Calculated properties

At the transition-state theory on optB88-vdW//r2SCAN+rVV10 level, the reaction BuSH → SBu* + H* (by S-H scission; BuSH = butanethiol) on bare copper(110) (1.08 nm² supercell, gas pressure 10 Pa) (remark: r2SCAN+rVV10 missed its lab check on sticking probabilities; assumes that the H is carried off) shows a log10 of the net rate per site in s⁻¹, ignoring competing reactions (150 °C) of 4.4, a log10 of the net rate per site in s⁻¹, ignoring competing reactions (250 °C) of 4.4, a log10 of the net rate per site in s⁻¹, ignoring competing reactions (350 °C) of 4.3 and a log10 of the net rate per site in s⁻¹, ignoring competing reactions (450 °C) of 4.3.

According to transition-state theory on HSE06-D3(BJ)//r2SCAN+rVV10, the reaction N-H* + Hf(OtBu)4 → N-Hf(OtBu)3* + tBuOH (Hf(OtBu)4 = tetrakis(tert-butoxo)hafnium) at a full inhibitor layer of butanal (bound by butanal → C4H8O*; 0.9 per nm²) on amorphous Si3N4 film surface with NH2 and NH site densities of 4.3 and 4.3 nm⁻², respectively (1.16 nm² supercell, gas pressure 10 Pa) (remark: not checked against measurements; an unconfirmed saddle; crowded by its periodic images; its edge-sharing tetrahedra may be unusually reactive; one patch of a glass that a learned potential made; the separated products may be too high; the slab has a lower form; with estimated vibrations) has a log10 of the net rate per site in s⁻¹, ignoring competing reactions (150 °C) of 2.3, a log10 of the net rate per site in s⁻¹, ignoring competing reactions (250 °C) of 0.8 and a log10 of the net rate per site in s⁻¹, ignoring competing reactions (350 °C) of -0.5.